First-principles data

## Ga2CS (R3m)
MS2 results
remark: without LO-TO splitting
highest optical phonon frequency at Γ: 633 cm-1